Simulation summary

When tetragonal intermetallic VNi2 in I4/mmm is calculated with DFT-PBE, the E_f is -0.21 eV atom⁻¹.
When AgCu4NiSn2 in R3m is calculated with DFT-PBEsol, the E_f is 0.02 eV atom⁻¹.